{"formula": "lithium copper oxide LiCuO", "sg": "I4/mmm, tetragonal", "case": "temperature: 600, bands: hse06, doping: 21", "xc": "r²SCAN's bands fitted to HSE06's (with spin-orbit coupling)", "band gap of the bands used, in HSE06 with spin-orbit coupling, negative for an overlap [eV]": 2.29}
{"formula": "GeAs", "sg": "Pbam", "xc": "HSE06 hybrid DFT", "formation energy [eV/atom]": -0.06}
{"formula": "Rh-Zn-Al compound Rh4Zn3Al", "sg": "Im-3m, cubic", "case": "spin-orbit: if heavy", "xc": "phonons alone in r²SCAN, at 300 K", "phonon-limited resistivity at 300 K in r2SCAN, with any correction for spin-orbit coupling [μΩ cm]": 4.66, "mean free path of electrons at 300 K in r2SCAN, with any correction for spin-orbit coupling [nm]": 21.3}
{"formula": "Cs-Ba-Ir compound Cs2BaIr", "sg": "Cmcm, orthorhombic", "xc": "optB86b-vdW", "formation energy [eV/atom]": 0.26}